We ran WC on TiTa2Mo [F-43m] and found that its near-Fermi-level density of states (DOS, window half-width ≈ 0.2 eV) is 1.516 states/eV per atom and its average Fermi velocity is 4.517 10⁵ m/s.